First-principles data

DFT-r2SCAN run on trigonal PbPoMnO6 [P312, No. 149], neutral native oxygen interstitial, supercell size: 27 atoms finished: largest shift of a host atom = 0.114 Å